First-principles data

The initial uptake of MoCl5 after the inhibitor acetylacetone (enol) (100 Pa; a layer with a one-molecule gap in each cell wherever it stays) on bare TiN(100) versus amorphous SiO2 with 4.1 OH per nm² (10 Pa precursor partial pressure) was studied in transition-state theory on rev-vdW-DF2//r²SCAN+rVV10 (no better than guessing on published processes) (remark: this method missed its lab check on sticking probabilities; first steps on ideal surfaces, not a film's selectivity; one patch of a glass that a learned potential made; the slab has a lower form; this approach missed its lab check on selectivity; uptake on SiO2 may be too low; uptake on TiN(100) may be too high), where its log10(rate on TiN(100) / rate on SiO2) at 250 °C equals 2.0, its log10(rate on TiN(100) / rate on SiO2) at 400 °C equals 2.5 and its log10(rate on TiN(100) / rate on SiO2) at 550 °C equals 2.8.